First-principles data

| Formula | Case | Theory | Remark | Result |
|---|---|---|---|---|
| an O vacancy in amorphous InGaZnO4 (cooled at 3 K/ps) | mean over 4 sites with 2 In + 1 Ga + 1 Zn around the O site | HSE | a learned potential made the glass; not checked against measurements | lowest single-hop migration barrier of the vacancy in charge state +2 0.62 eV |
| O-site vacancy in 5:1 In:Mg amorphous oxide (cation atomic ratio) | per-site values, averaged | r²SCAN | a learned potential made the glass; not checked against measurements | lowest single-hop migration barrier of the vacancy in charge state +2 0.58 eV |
| oxygen vacancy in 4:1:1 amorphous In-Sn-Zn oxide (In:Sn:Zn cation ratio) | per-site values, averaged | DD-PBE0 | a learned potential made the glass; not checked against measurements | lowest single-hop migration barrier of the vacancy in charge state +2 0.64 eV |
| amorphous gallium zinc oxide (1:2 Ga:Zn) with one O replaced by Cl | per-site values, averaged | HISS | a learned potential made the glass; not checked against measurements; a lower hop is often missed; one hop doesn't show how mobile it is | minimum single-hop activation energy for Cl migration, q = +1 2.06 eV |